magnesium oxide, carbon-on-oxygen substitution, charge +1, spin 3/2, about Oh symmetry, nucleus: Mg with 5 O at 1.98 to 2.10 Å and 1 C at 2.25 Å, 2.25 Å from the atom with the most spin, mean of 6 alike
functional: HSE
remark: the isotropic part lacks core polarization
principal ²⁵Mg hyperfine value (smallest in size): -0.21 MHz
principal ²⁵Mg hyperfine value (middle in size): -0.22 MHz
principal ²⁵Mg hyperfine value (largest in size): -2.57 MHz

m-hafnium oxide, complex formed by a magnesium-on-hafnium substitution and hydrogen in an interstitial position, charge 0, spin 1/2, about C1 symmetry, nucleus: Mg with 6 O at 2.04 to 2.31 Å and 1 H at 2.09 Å, part of the defect, 2.56 Å from the atom with the most spin
functional: HSE
remark: this charge is never the stable one; the isotropic part lacks core polarization
principal ²⁵Mg hyperfine value (smallest in size): 1.45 MHz
principal ²⁵Mg hyperfine value (middle in size): 2.19 MHz
principal ²⁵Mg hyperfine value (largest in size): 2.20 MHz